DFT results

Rb2AgF5 [P4/mmm]; v2-sregTM; density of states within about 0.2 eV of the Fermi level 0.645 states/eV per atom